First-principles data

Within r2SCAN meta-GGA, an O atom (bonded to 3 In and 1 Zn; 2.86 Å from the defect) at interstitial H (charge -1; as H on metal; nearest metals Zn at 1.7 Å, In at 1.9 Å, In at 2.3 Å, In at 3.1 Å and In at 3.4 Å) in amorphous In-Zn mixed oxide with a molar In-to-Zn ratio of 5:1 (remark: not checked against measurements; a learned potential made the glass; usually not the lowest form at this charge; without the cell's charged background, about 0.2 eV higher per unit of positive charge; with the core hole its sign may differ) is found to have an O 1s binding energy shift in the initial-state approximation, relative to the O mean in the pristine film of 0.04 eV and an initial-state O 1s core-level binding energy shift relative to the same atom in the defect-free structure of -0.08 eV. Within r2SCAN meta-GGA, an O atom (bonded to 2 In, 1 Ga and 1 Zn; to 2 In, 1 Ga and 2 Zn without the defect; 3.17 Å from the defect) at interstitial H (charge -1; as a hydroxyl; nearest metals Zn at 2.5 Å, Ga at 2.7 Å, Zn at 2.7 Å, In at 2.9 Å and In at 2.9 Å) in In-Ga-Zn oxide (amorphous, 2:1:3 metal atomic ratio) (remark: not checked against measurements; a learned potential made the glass; it may ionize in a larger cell; metals trap two of the electrons, and in HSE06 such forms are almost never as stable as charge +1; includes a lasting rearrangement of the glass; without the cell's charged background, about 0.2 eV higher per unit of positive charge; with the core hole its sign may differ) is found to have an O 1s binding energy shift in the initial-state approximation, relative to the O mean in the pristine film of 0.06 eV and an initial-state O 1s core-level binding energy shift relative to the same atom in the defect-free structure of -0.07 eV. Within r2SCAN meta-GGA, an O atom (bonded to 1 In and 2 Ga; to 1 In and 3 Ga without the defect; 3.19 Å from the defect) at an O vacancy (charge 0; the missing O was bonded to 1 In, 1 Ga and 1 Zn; nearest metals Ga at 1.5 Å, In at 1.6 Å, Zn at 2.2 Å, Ga at 3.3 Å and Ga at 3.6 Å) in In-Ga-Zn oxide (amorphous, 1:4:1 metal atomic ratio) (remark: not checked against measurements; a learned potential made the glass; with the core hole its sign may differ) is found to have an O 1s binding energy shift in the initial-state approximation, relative to the O mean in the pristine film of 0.19 eV and an initial-state O 1s core-level binding energy shift relative to the same atom in the defect-free structure of -0.01 eV. Within r2SCAN meta-GGA, an O atom (bonded to 3 Ga and 1 Zn; 3.33 Å from the defect) at an O vacancy holding one H (charge -1; as H on metal; the missing O was bonded to 1 Ga and 3 Zn; nearest metals Zn at 1.7 Å, Ga at 1.7 Å, Zn at 1.8 Å, Zn at 2.1 Å and Zn at 3.7 Å) in amorphous Ga-Zn mixed oxide with a molar Ga-to-Zn ratio of 1:1 (remark: not checked against measurements; a learned potential made the glass; it may ionize in a larger cell; metals trap two of the electrons; without the cell's charged background, about 0.2 eV higher per unit of positive charge; with the core hole its sign may differ) is found to have an O 1s binding energy shift in the initial-state approximation, relative to the O mean in the pristine film of -0.33 eV and an initial-state O 1s core-level binding energy shift relative to the same atom in the defect-free structure of -0.18 eV. An O atom (bonded to 3 Ga; 2.85 Å from the defect) at an O vacancy (charge +2; the missing O was bonded to 3 Ga; nearest metals Ga at 2.0 Å, Ga at 2.2 Å, Ga at 2.6 Å, Ga at 3.1 Å and Ga at 3.4 Å) in amorphous Ga2O3 was studied in r2SCAN meta-GGA (remark: not checked against measurements; a learned potential made the glass; without the cell's charged background, about 0.2 eV higher per unit of positive charge; with the core hole its sign may differ), where its O 1s binding energy shift in the initial-state approximation, relative to the O mean in the pristine film equals 0.55 eV and its initial-state O 1s core-level binding energy shift relative to the same atom in the defect-free structure equals 0.19 eV. Within r2SCAN meta-GGA, an O atom (bonded to 2 In and 2 Ga; 3.93 Å from the defect) at an O vacancy holding one H (charge -1; as H on metal; the missing O was bonded to 3 In; nearest metals In at 1.9 Å, In at 2.0 Å, In at 2.4 Å, In at 3.0 Å and Ga at 3.5 Å) in In-Ga-Zn oxide (amorphous, 3:2:1 metal atomic ratio) (remark: not checked against measurements; a learned potential made the glass; metals trap two of the electrons, and in HSE06 such forms are almost never as stable as charge +1; without the cell's charged background, about 0.2 eV higher per unit of positive charge; with the core hole its sign may differ) is found to have an O 1s binding energy shift in the initial-state approximation, relative to the O mean in the pristine film of 0.32 eV and an initial-state O 1s core-level binding energy shift relative to the same atom in the defect-free structure of 0.03 eV. An O atom (bonded to 1 In, 1 Ga and 2 Zn; 2.93 Å from the defect) at an O vacancy holding one H (charge -1; as H on metal; the missing O was bonded to 1 In, 1 Ga and 2 Zn; nearest metals Ga at 1.9 Å, Zn at 2.1 Å, In at 2.4 Å, Zn at 2.6 Å and In at 3.3 Å) in amorphous In-Ga-Zn oxide (In:Ga:Zn = 1:1:4) was studied in r2SCAN meta-GGA (remark: not checked against measurements; a learned potential made the glass; it may ionize in a larger cell; metals trap two of the electrons, and in HSE06 such forms are almost never as stable as charge +1; without the cell's charged background, about 0.2 eV higher per unit of positive charge; with the core hole its sign may differ), where its O 1s binding energy shift in the initial-state approximation, relative to the O mean in the pristine film equals 0.38 eV and its initial-state O 1s core-level binding energy shift relative to the same atom in the defect-free structure equals 0.08 eV. An O atom (bonded to 3 In and 1 Ga; 2.94 Å from the defect) at an O vacancy (charge +2; the missing O was bonded to 3 In and 1 Ga; nearest metals In at 2.1 Å, Ga at 2.4 Å, In at 2.5 Å, In at 2.7 Å and Ga at 3.3 Å) in amorphous In-Ga mixed oxide with a molar In-to-Ga ratio of 3:1 was studied in r2SCAN meta-GGA (remark: not checked against measurements; a learned potential made the glass; without the cell's charged background, about 0.2 eV higher per unit of positive charge; with the core hole its sign may differ), where its O 1s binding energy shift in the initial-state approximation, relative to the O mean in the pristine film equals 0.37 eV and its initial-state O 1s core-level binding energy shift relative to the same atom in the defect-free structure equals 0.51 eV. An O atom (bonded to 1 In, 1 Ga and 1 Zn; 3.43 Å from the defect) at an O vacancy holding one H (charge -1; as H on metal; the missing O was bonded to 2 In and 1 Ga; nearest metals Zn at 1.6 Å, Ga at 1.7 Å, In at 2.3 Å, In at 2.5 Å and In at 3.7 Å) in In-Ga-Zn oxide (amorphous, 1:2:1 metal atomic ratio) was studied in r2SCAN meta-GGA (remark: not checked against measurements; a learned potential made the glass; metals trap two of the electrons, and in HSE06 such forms are almost never as stable as charge +1; without the cell's charged background, about 0.2 eV higher per unit of positive charge; with the core hole its sign may differ), where its O 1s binding energy shift in the initial-state approximation, relative to the O mean in the pristine film equals -0.47 eV and its initial-state O 1s core-level binding energy shift relative to the same atom in the defect-free structure equals -0.32 eV. An O atom (bonded to 2 In and 2 Ga; 3.59 Å from the defect) at an O vacancy (charge +2; the missing O was bonded to 2 In and 2 Ga; nearest metals In at 2.1 Å, Ga at 2.2 Å, In at 2.2 Å, Ga at 2.5 Å and Ga at 3.7 Å) in amorphous In-Ga oxide (In:Ga = 2:1) was studied in r2SCAN meta-GGA (remark: not checked against measurements; a learned potential made the glass; without the cell's charged background, about 0.2 eV higher per unit of positive charge; with the core hole its sign may differ), where its O 1s binding energy shift in the initial-state approximation, relative to the O mean in the pristine film equals 0.43 eV and its initial-state O 1s core-level binding energy shift relative to the same atom in the defect-free structure equals -0.17 eV. Within r2SCAN meta-GGA, an O atom (neighbours Ga at 1.81 Å (which has 4 O), Ga at 1.83 Å (4 O), Ga at 2.04 Å (4 O); 2.42 Å from the defect) at an O vacancy holding two H (charge 0; as two H on metals; the missing O was bonded to 1 In and 2 Ga; nearest metals Ga at 2.0 Å, Ga at 2.2 Å, In at 2.3 Å, Ga at 2.8 Å and Ga at 3.5 Å) in amorphous In-Ga oxide (In:Ga = 1:2) (remark: not checked against measurements; a learned potential made the glass; with the core hole its sign may differ) is found to have an O 1s binding energy shift in the initial-state approximation, relative to the O mean in the pristine film of -0.16 eV and an initial-state O 1s core-level binding energy shift relative to the same atom in the defect-free structure of -0.51 eV. An O atom (bonded to 2 In and 2 Zn; 3.55 Å from the defect) at an O vacancy (charge +2; the missing O was bonded to 2 In and 2 Zn; nearest metals In at 2.4 Å, In at 2.4 Å, Zn at 2.5 Å, Zn at 2.5 Å and Zn at 2.8 Å) in amorphous In-Zn mixed oxide with a molar In-to-Zn ratio of 1:2 was studied in r2SCAN meta-GGA (remark: not checked against measurements; a learned potential made the glass; includes a lasting rearrangement of the glass; without the cell's charged background, about 0.2 eV higher per unit of positive charge; with the core hole its sign may differ), where its O 1s binding energy shift in the initial-state approximation, relative to the O mean in the pristine film equals -0.36 eV and its initial-state O 1s core-level binding energy shift relative to the same atom in the defect-free structure equals 0.13 eV. An O atom (bonded to 2 Ga and 1 Zn; 2.85 Å from the defect) at an O vacancy (charge +2; the missing O was bonded to 3 Ga; nearest metals Ga at 1.9 Å, Ga at 2.6 Å, Ga at 2.8 Å, Ga at 3.0 Å and Ga at 3.0 Å) in amorphous Ga-Zn mixed oxide with a molar Ga-to-Zn ratio of 5:1 was studied in r2SCAN meta-GGA (remark: not checked against measurements; a learned potential made the glass; includes a lasting rearrangement of the glass; without the cell's charged background, about 0.2 eV higher per unit of positive charge; with the core hole its sign may differ), where its O 1s binding energy shift in the initial-state approximation, relative to the O mean in the pristine film equals -0.03 eV and its initial-state O 1s core-level binding energy shift relative to the same atom in the defect-free structure equals 0.33 eV. An O atom (bonded to 1 Ga and 3 Zn; 3.02 Å from the defect) at an O vacancy holding one H (charge -1; as H on metal; the missing O was bonded to 2 Ga and 2 Zn; nearest metals Ga at 1.8 Å, Zn at 2.2 Å, Ga at 2.4 Å, Zn at 3.3 Å and Ga at 3.6 Å) in amorphous In-Ga-Zn oxide (In:Ga:Zn = 1:3:2) was studied in r2SCAN meta-GGA (remark: not checked against measurements; a learned potential made the glass; metals trap two of the electrons, and in HSE06 such forms are almost never as stable as charge +1; without the cell's charged background, about 0.2 eV higher per unit of positive charge; with the core hole its sign may differ), where its O 1s binding energy shift in the initial-state approximation, relative to the O mean in the pristine film equals -0.55 eV and its initial-state O 1s core-level binding energy shift relative to the same atom in the defect-free structure equals -0.11 eV. Within r2SCAN meta-GGA, an O atom (bonded to 3 In and 1 Zn; 3.88 Å from the defect) at an O vacancy (charge +2; the missing O was bonded to 1 In and 3 Zn; nearest metals Zn at 2.2 Å, Zn at 2.2 Å, In at 2.6 Å, Zn at 2.6 Å and Zn at 3.5 Å) in amorphous In-Zn mixed oxide with a molar In-to-Zn ratio of 1:3 (remark: not checked against measurements; a learned potential made the glass; without the cell's charged background, about 0.2 eV higher per unit of positive charge; with the core hole its sign may differ) is found to have an O 1s binding energy shift in the initial-state approximation, relative to the O mean in the pristine film of 0.03 eV and an initial-state O 1s core-level binding energy shift relative to the same atom in the defect-free structure of 0.02 eV. Within r2SCAN meta-GGA, an O atom (bonded to 3 Zn; to 1 Ga and 3 Zn without the defect; 3.31 Å from the defect) at interstitial H (charge -1; as a hydroxyl; nearest metals Ga at 2.3 Å, Zn at 2.6 Å, In at 2.7 Å, Ga at 2.8 Å and In at 2.8 Å) in amorphous In-Ga-Zn oxide (In:Ga:Zn = 3:1:2) (remark: not checked against measurements; a learned potential made the glass; it may ionize in a larger cell; metals trap two of the electrons, and in HSE06 such forms are almost never as stable as charge +1; without the cell's charged background, about 0.2 eV higher per unit of positive charge; with the core hole its sign may differ) is found to have an O 1s binding energy shift in the initial-state approximation, relative to the O mean in the pristine film of -0.80 eV and an initial-state O 1s core-level binding energy shift relative to the same atom in the defect-free structure of -1.24 eV.